* gas-phase dissociation NEt3 → CH3CH2N(CH2)CH2CH3 + CH3, parent molecule: triethylamine: B2GP-PLYP-D3(BJ)//ωB97X-D3(BJ) (remark: not checked against measurements) 0 K bond dissociation energy 3.25 eV
* [TaF<sub>5</sub>(H<sub>2</sub>O)<sub>2</sub>] dissolved in water, capped octahedral, singlet: ωB97M-V/SMD//B3LYP-D4 with no outer waters intrinsic atomic orbital partial charge on tantalum 2.25 e, mean q<sub>IAO</sub> per F ligand -0.53 e, ⟨q<sub>IAO</sub>⟩ of the H₂O ligands 0.21 e, most positive IAO partial charge among the hydrogen atoms 0.448 e
* Ru(10-11) bearing a Cp adlayer, surface cell area 1.59 nm²: r2SCAN+rVV10//rev-vdW-DF2 (remark: not checked against measurements; at best metastable in rev-vdW-DF2; a forced packing, past saturation) average formation energy per adsorbate with respect to CH<sub>4</sub> and H<sub>2</sub> gases, 5.0 adsorbates/nm² 5.86 eV
* amorphous indium gallium zinc oxide with an atomic ratio of In:Ga:Zn = 3:1:1, O atom (of a hydroxyl; neighbours In at 2.07 Å (which has 5 O), In at 2.26 Å (7 O); H at 0.983 Å; 0.98 Å from the defect) at interstitial H (charge -1; as a hydroxyl; nearest metals In at 2.4 Å, In at 2.5 Å, In at 2.9 Å, Ga at 2.9 Å and Ga at 3.3 Å): HSE06 ΔSCF on r2SCAN geometries (remark: a learned potential made the glass; metals trap two of the electrons, and in HSE06 such forms are almost never as stable as charge +1; without the cell's charged background, about 0.2 eV higher per unit of positive charge) O 1s core-level binding energy shift relative to the O average in the defect-free film 0.48 eV
* rhombohedral ZnInGaO<sub>4</sub> (R3m, #160), Sc on the In site, ordered host, 1×10²⁰ defects per cm³ in charge state 0: HSE06 (partly with r2SCAN force constants) + T-matrix and Boltzmann transport (remark: the same calculation in r2SCAN missed its lab check; the real, disordered material conducts heat much less well) ⟨τ<sub>ph</sub>-def⁻¹⟩ at 0.5 THz (IFC perturbation only) 0.00018 ns⁻¹, ⟨τ<sub>ph</sub>-def⁻¹⟩ at 1 THz (IFC perturbation only) 0.0027 ns⁻¹, ⟨τ<sub>ph</sub>-def⁻¹⟩ at 1.5 THz (IFC perturbation only) 0.017 ns⁻¹, ⟨τ<sub>ph</sub>-def⁻¹⟩ at 2 THz (IFC perturbation only) 0.081 ns⁻¹, ⟨τ<sub>ph</sub>-def⁻¹⟩ at 3 THz (IFC perturbation only) 14 ns⁻¹, ⟨τ<sub>ph</sub>-def⁻¹⟩ at 4 THz (IFC perturbation only) 8.3 ns⁻¹
* β-Ga<sub>2</sub>O<sub>3</sub>, As on the O site, O site, CN = 4 (Ga), d<sub>avg</sub> = 2.01 Å, M = 0 μB (q = +5), 1 μB (q = +4): HSE06 hybrid DFT (remark: it has rearranged away from the named sites; the same atoms are lower as another defect; one charge is never the lowest (negative U); an unsure charge correction; from an extrapolated curve; such values missed their lab check) ΔE<sub>rel</sub> at q = +4, initial geometry q = +5 1.74 eV, S (q = +4, from the q = +5 geometry) 52
* e + TiClI → I + TiCl+ + 2e (dissociative ionization, gas phase): r2SCAN-D4//ωB97X-D3(BJ) (remark: not checked against measurements) E<sub>th</sub> (thermochemical, 0 K) 10.75 eV
* isolated neutral Mg–Mo atom pair, lowest electronic state found, head-on collision, vs. center-of-mass energy: scalar-relativistic CCSD(T) (remark: not checked against measurements; less sure, as one determinant describes the pair poorly) closest-approach distance at 3 eV 1.967 Å, closest-approach distance at 10 eV 1.608 Å, closest-approach distance at 300 eV 0.723 Å
* clean Co(0001), tricarbonyl(trimethylenemethane)ruthenium adsorbed on a full inhibitor layer of acetylacetone (enol) (bound by Hacac → C5H7O2* + ½ H2; 2.7 per nm²), less one molecule per cell,, at a gas pressure of 10 Pa, in a 1.47 nm² simulation cell: transition-state theory on optB88-vdW//r2SCAN+rVV10 (remark: not checked against measurements; the inhibitors move aside, over an unknown barrier; with estimated vibrations) log10 θ<sub>mol</sub>,eq (fractional, non-reactive) at 250 °C 0.0
* amorphous indium gallium zinc oxide with an atomic ratio of In:Ga:Zn = 1:1:2, hydroxyl's O at interstitial H (charge +1): LAK with a full core hole on r2SCAN geometries (remark: such values missed their lab check; a learned potential made the glass; some sites include a lasting rearrangement of the glass) ⟨E<sub>onset</sub>⟩ of the O K edge (mean of 16 sites, σ<sub>abs</sub> = 0.25 Mb, broadening 1 eV, aligned to exp. ZnO peak) 533.54 eV, onset energy E<sub>onset</sub> of the O K absorption edge at 0.25 Mb (smallest of 16 site values, 1 eV broadening, calibrated against the measured ZnO peak) 532.78 eV, highest O K-edge XAS onset energy among 16 sites (at a cross section of 0.25 Mb, broadened by 1 eV, aligned to the experimental ZnO peak) 534.36 eV, 1σ(E<sub>onset</sub>) for O K-edge absorption over 16 sites 0.48 eV, O K-edge XANES onset at 0.25 Mb (mean of the 3 sites with 1 Ga and 1 Zn nearest neighbours, broadened by 1 eV, energy scale aligned to the measured ZnO peak) 533.69 eV, O K-edge XANES onset at 0.25 Mb (mean of the 4 sites with 2 In and 1 Zn nearest neighbours, broadened by 1 eV, energy scale aligned to the measured ZnO peak) 533.20 eV
* the gas-phase dissociative electron attachment e⁻ + NiBr2 → NiBr + Br⁻: B2GP-PLYP-D3(BJ)//ωB97X-D3(BJ) (remark: not checked against measurements) E<sub>th</sub> (thermochemical, 0 K) -0.60 eV
* CF3COOH adsorbed on amorphous SiO2 with 2.1 OSiMe3 and 2.1 OH per nm², coverage 0.69 per nm², intact: RPBE-D3//r2SCAN+rVV10 (remark: not checked against measurements; one small patch, and a learned potential made the glass; the surface is metastable, as it has a lower form; at best metastable, as a reacted form is lower in r2SCAN+rVV10) electronic adsorption energy ΔE<sub>ads</sub>, exothermic negative -0.60 eV